[r2SCAN+SOC] TaPd in P4/nmm, no. 129, Li substitutional on Pd (LiPd), 1 of 16 replaced: DOS within ~0.4 eV of EF = 0.601 states/eV per atom
[HSE06+D3(BJ)] TaMo2ReSe8 in Pmm2, no. 25 (remark: doubtful: the cells may be in different spin or electronic states, so their differences needn't come from the stated change): DOS within ~0.4 eV of EF = 0.273 states/eV per atom
[HSEsol] Pd11Au4In9 in Cmmm: DOS within ~0.4 eV of EF = 0.287 states/eV per atom
[DFT-LDA] MoBiO4 in Pnc2: DOS within ~0.4 eV of EF = 0.433 states/eV per atom, spin polarization ratio near the Fermi energy = 14.71 %, largest local magnetic moment (spin contribution) = 0.621 μB
[HSE12s] CaIn3 in P63/mmc, no. 194: DOS within ~0.4 eV of EF = 0.457 states/eV per atom
[MS1] ScRh6As4 in P-6m2, no. 187, neutral As vacancy (VAs) (6-fold site), 33 atoms per supercell (remark: doubtful: the average over energy may be far from the value at the Fermi level itself, and can even change the other way): DOS within ~0.4 eV of EF = 0.478 states/eV per atom
[r2SCAN+rVV10] Pt2Ni3Al5 in P4/mmm, no. 123, neutral Ni vacancy (VNi) (14-fold site), 40 atoms per supercell: DOS within ~0.4 eV of EF = 0.377 states/eV per atom
[HSE06 hybrid DFT] BaSrCd4 in F-43m: DOS within ~0.4 eV of EF = 0.609 states/eV per atom
[rev-vdW-DF2] Fe5GaGe2 in I4/mmm, neutral Fe vacancy (next to 8 Fe), 32-atom cell: DOS within ~0.4 eV of EF = 1.053 states/eV per atom, spin polarization ratio near the Fermi energy = -1.75 %, net spin magnetization integrated over the cell = 7.784 μB, largest local magnetic moment (spin contribution) = 2.316 μB
[SG4] Pd2Cu3 in C2/m, no. 12, neutral Cu vacancy (VCu) (site 1 of 2), 30 atoms per supercell: DOS within ~0.4 eV of EF = 0.495 states/eV per atom
[BEEF-vdW] FeSi2 (iron disilicide) in P4/mmm, no. 123, Sc substitutional on Fe (ScFe), 1 of 8 replaced: DOS within ~0.4 eV of EF = 0.478 states/eV per atom, spin polarization ratio near the Fermi energy = 18.95 %, net spin magnetization integrated over the cell = 2.977 μB, largest local magnetic moment (spin contribution) = 0.530 μB
[optPBE-vdW] Y4ZrSi3 in P-31m, no. 162, Hf substitutional on Zr (HfZr), 1 of 4 replaced: DOS within ~0.4 eV of EF = 0.762 states/eV per atom
[MS0] Pt2Si in P31m, Pb substituting for Si (9-fold site), 1 in 9: DOS within ~0.4 eV of EF = 0.188 states/eV per atom
[HSE06 hybrid DFT] U3Ga5 in Cmmm, no. 65: DOS within ~0.4 eV of EF = 0.839 states/eV per atom
[DFT (PBEsol)] Nb4O5 in P42/nmc, N substituting for O (site 1 of 2), 5% N: DOS within ~0.4 eV of EF = 0.341 states/eV per atom
[rev-vdW-DF2] Ti6ZnBi in Pm-3, no. 200, In substitutional on Bi (InBi), 1 of 4 replaced: DOS within ~0.4 eV of EF = 1.391 states/eV per atom
[optB88-vdW] In7N3P3As in Cm, no. 8: DOS within ~0.4 eV of EF = 0.045 states/eV per atom
[HSE06 hybrid DFT] monoclinic V6C5 in C2/m, neutral C vacancy (site 1 of 3), 33-atom cell: DOS within ~0.4 eV of EF = 0.335 states/eV per atom
[DFT (PBEsol)] Hf5Nb4C6 in P1, no. 1: DOS within ~0.4 eV of EF = 0.393 states/eV per atom, formation energy referenced to the R-3m phases of Hf3C2 and Nb3C2 = -14.24 meV per atom
[HSE06 hybrid DFT] Nb2Cr3Fe in R-3m, no. 166: DOS within ~0.4 eV of EF = 0.382 states/eV per atom, spin polarization ratio near the Fermi energy = 17.25 %, largest local magnetic moment (spin contribution) = 3.059 μB
[HSE06 hybrid DFT] Sr6ZnIn in C2/m, no. 12, Hf substitutional on Sr (HfSr) (12-fold site), 1 of 24 replaced: DOS within ~0.4 eV of EF = 0.804 states/eV per atom
[HSE06 hybrid DFT] Ca2Cu4SiGe in P-3m1, no. 164, Li substitutional on Cu (LiCu) (next to 3 Cu and 3 Si), 1 of 16 replaced: DOS within ~0.4 eV of EF = 0.274 states/eV per atom
[LAK] fluorite-type AuIn2 (remark: doubtful): DOS within ~0.4 eV of EF = 0.295 states/eV per atom
[r2SCAN meta-GGA] Sr2Au4CuSi3 in P-4m2, no. 115, neutral Au vacancy (VAu) (site 2 of 3), 30 atoms per supercell: DOS within ~0.4 eV of EF = 0.356 states/eV per atom
[r2SCAN+D3(BJ)-ATM+SOC] SrCaRh2Ge2 in P4mm, no. 99: DOS within ~0.4 eV of EF = 0.558 states/eV per atom
[DFT (PBEsol)] Zr5Ni2 in C2/c: DOS within ~0.4 eV of EF = 1.184 states/eV per atom, modulus of rigidity (Hill average) = 25.31 GPa, isotropic Young's modulus in the Voigt–Reuss–Hill (VRH) scheme = 70.47 GPa, ν (Hill average) = 0.392, longitudinal wave velocity of the polycrystalline aggregate = 4.477 km/s, transverse sound velocity vt of the polycrystalline aggregate = 1.887 km/s
[HSE06 hybrid DFT] AgCu3Zn4 in P4/mmm, no. 123, neutral Ag-on-Cu antisite defect (AgCu) (site 2 of 3), 32 atoms per supercell: DOS within ~0.4 eV of EF = 0.204 states/eV per atom
[BEEF-vdW] Hf3Rh3Ni2B in P-62m, no. 189, neutral Rh-on-Hf antisite defect (RhHf), 27 atoms per supercell: DOS within ~0.4 eV of EF = 0.481 states/eV per atom
[HISS] VPdS2 in P-6m2, no. 187, neutral Pd vacancy (Vac(Pd)), 36 atoms per supercell: DOS within ~0.4 eV of EF = 0.342 states/eV per atom
[SCAN] SnGe11 in P1, Sb substituting for Ge (site 9 of 11), 1 in 33: DOS within ~0.4 eV of EF = 0.173 states/eV per atom
[r2SCAN meta-GGA] ordered Sn0.25Ge0.75 in R-3m, no. 166, Al substitutional on Ge (AlGe) (site 3 of 3), 4.17% Al substitution: DOS within ~0.4 eV of EF = 0.119 states/eV per atom
[DFT (PBEsol)] Ta4ReMo2Ir in Pmmm: DOS within ~0.4 eV of EF = 0.468 states/eV per atom, modulus of rigidity (Hill average) = 125.7 GPa, isotropic Young's modulus in the Voigt–Reuss–Hill (VRH) scheme = 327.1 GPa, highest Gamma-point phonon wavenumber of the calculated cell = 240.4 1/cm, ν (Hill average) = 0.302, longitudinal wave velocity of the polycrystalline aggregate = 5.146 km/s